First-principles data

Ca2Pd3Sb4 (I4/mmm), neutral Pd interstitial, 36-atom cell; rev-vdW-DF2; electronic density of states near the Fermi level (within about 0.4 eV): 0.396 states/eV per atom
Nb4Ta2As3P3 (Imm2, no. 44); r²SCAN+SOC; electronic density of states near the Fermi level (within about 0.4 eV): 0.210 states/eV per atom
MoTa2Zr2C5 (C2/m, no. 12), P dopant on a C site (PC) (next to 6 Ta), 1 of 15 replaced; HSE06; electronic density of states near the Fermi level (within about 0.4 eV): 0.178 states/eV per atom
AuY6Se5 (C2/m, no. 12); PBEsol; electronic density of states near the Fermi level (within about 0.4 eV): 0.405 states/eV per atom
Zn2Ag3La (P6/mmm, no. 191), neutral Ag vacancy defect (VAg), 36-site supercell; r2SCAN; electronic density of states near the Fermi level (within about 0.4 eV): 0.544 states/eV per atom
RuV15 (Pm-3m, no. 221), neutral vanadium vacancy defect (Va(V)) (site 4 of 4), 32-site supercell; LDA; electronic density of states near the Fermi level (within about 0.4 eV): 1.389 states/eV per atom
NiRu2V (P4/mmm, no. 123); optB86b-vdW; electronic density of states near the Fermi level (within about 0.4 eV): 0.847 states/eV per atom
Zr2Ta2AlC3 (P3m1), neutral Al vacancy (next to 6 Al and 6 Zr), 48-atom cell; OFR2; electronic density of states near the Fermi level (within about 0.4 eV): 0.421 states/eV per atom
Ga6N5Sb (Pm); rMS-RPBEl; electronic density of states near the Fermi level (within about 0.4 eV): 0.113 states/eV per atom
BiAuAs (P213, no. 198); PBEsol+D3(BJ); electronic density of states near the Fermi level (within about 0.4 eV): 0.442 states/eV per atom
Al5Cu3Ir2 (C2/m, no. 12); LDA; electronic density of states near the Fermi level (within about 0.4 eV): 0.305 states/eV per atom
D022 Al3Nb (I4/mmm, no. 139), As dopant on an Al site (AsAl) (site 1 of 2), 1 of 27 replaced; HSE06; electronic density of states near the Fermi level (within about 0.4 eV): 0.170 states/eV per atom